First-principles data

Crystal	Space group	System	Functional	Remark	Result
rhombohedral N5Nb3Ru2	#166	at 6 GPa	DFT (PBE)	-	DOS near E_F (about ±0.2 eV) 0.346 states/eV per atom
IrAl2	P4/mmm	-	DFT (LDA)	-	DOS near E_F (about ±0.2 eV) 0.332 states/eV per atom; average electron speed at the Fermi level 8.305 10⁵ m/s
Pt2VSi	P21/m	-	DFT (PBEsol)	-	DOS near E_F (about ±0.2 eV) 0.728 states/eV per atom
Si2CGe	P3m1	-	PBE+D3(BJ)	-	DOS near E_F (about ±0.2 eV) 0.191 states/eV per atom
orthorhombic Sn2Ti2Zn2Zr	#69	-	DFT (PBE)	-	DOS near E_F (about ±0.2 eV) 0.734 states/eV per atom
cubic Ba2PSbTe6	#225	-	DFT (PBEsol)	-	DOS near E_F (about ±0.2 eV) 0.682 states/eV per atom
Hf2SSe2Te	P3m1	at 2 GPa	rev-vdW-DF2	-	DOS near E_F (about ±0.2 eV) 0.176 states/eV per atom
monoclinic Co4Cu2NiRu	#10	-	DFT (PBE)	-	DOS near E_F (about ±0.2 eV) 1.209 states/eV per atom; spin polarization P close to the Fermi level -50.91 %; largest single-site spin moment (m_max) 1.733 Bohr magnetons
tetragonal Al5Mo3	#123	-	DFT (r2SCAN)	-	DOS near E_F (about ±0.2 eV) 0.609 states/eV per atom
hexagonal MnTe	#194	-	DFT (LDA)	doubtful	DOS near E_F (about ±0.2 eV) 0.254 states/eV per atom
rhombohedral CCr3Hf2N4	#166	-	DFT (r2SCAN)	-	DOS near E_F (about ±0.2 eV) 0.187 states/eV per atom; spin polarization P close to the Fermi level 12.80 %; largest single-site spin moment (m_max) 2.888 Bohr magnetons
orthorhombic Ag2GeNiO4	#25	-2% biaxial strain parallel to (001)	vdW-DF2	-	DOS near E_F (about ±0.2 eV) 0.246 states/eV per atom; spin polarization P close to the Fermi level 55.08 %; largest single-site spin moment (m_max) 0.763 Bohr magnetons